Simulation summary

* Nb3Mo3AlSi (R3): r2SCAN, from the optical spectrum plasma frequency of the conduction electrons 2.43 eV
* Sn3WO6(010) surface (P-1): r2SCAN meta-GGA IP 5.57 eV